DFT results

* cubic ScIr2Cd [#225]: DFT (LDA) ΔEf -0.39 eV/atom
* tetragonal Ce2CuRuSi2 [#115]: SevenNet-l3i5 (machine-learned potential) volume per atom 19.3 A^3/atom
* orthorhombic Ir2BC3 [#42]: DFT-HSE06 volume per atom 8.8 A^3/atom
* NaCaAs [F-43m], on the lattice of NaCaP: DFT-PBEsol computed band gap 1.75 eV
* rhombohedral CuFeO2: RPA@r²SCAN ΔEf -1.25 eV/atom; vs experimental value: formation enthalpy = -512.9 kJ/mol (298 K)
* orthorhombic Y2TaCo2 [#71], -1.5% (001) biaxial strain: DFT-PBEsol density of states within about 0.2 eV of the Fermi energy 0.921 states/eV per atom, E_strain 6.578 meV atom⁻¹, mean biaxial stress (tension positive) -3.701 GPa
* orthorhombic ordered Sr0.5Ca1.5IrAgN [#69]: DFT-r2SCAN density of states within about 0.2 eV of the Fermi energy 0.398 states/eV per atom, shear modulus (VRH average) 43.16 GPa, VRH Young's modulus 110.4 GPa, Poisson's ratio (Voigt–Reuss–Hill average) 0.278, aggregate compressional wave velocity VP 4.503 km s⁻¹, vt (polycrystal) 2.495 km s⁻¹
* Ru4NiAl5 [C2/m], on the lattice of Ru4NiSi5: N12 density of states within about 0.2 eV of the Fermi energy 0.439 states/eV per atom